Calculations on SiHC(CH3)(NCH3)2 adsorbed on Ni(111) with rev-vdW-DF2 (remark: some starts fell apart, so it may be short-lived) yield a shortest adsorbate-to-substrate N–Ni bond distance of 1.94 Å, a shortest adsorbate-to-substrate Si–Ni bond distance of 2.15 Å, a longest C-N bond length in the adsorbate of 1.49 Å, a C-C bond length of the adsorbed species of 1.52 Å, a r(C–Si) within the adsorbate of 2.04 Å and a r(Si–H) within the adsorbate of 1.51 Å.